DFT results

Q: What does HSE06 on r2SCAN+rVV10 geometries give for La on the Hf sublattice at the 180° domain boundary on (010) in polar orthorhombic HfO₂ (Pca2_1, No. 29) (same tetragonal pattern either side, aligned polar layers, biaxial strain of -2% across the polar axis, charge state -1, defect position (0, 0, 0) relative to the non-polar parent cell, one defect per 52 Å² of wall, wall stepping with oxygen held in its cation tetrahedron) (remark: not checked against measurements; the wall slides freely from some places; no true barrier, as the top lies below an end in this method; uncorrected for its images' field, which can attract the wall)?
A: The Ea for the wall step through the defect, easier direction is -0.022 eV and the migration barrier for the domain-wall step through the defect, harder direction is 0.657 eV.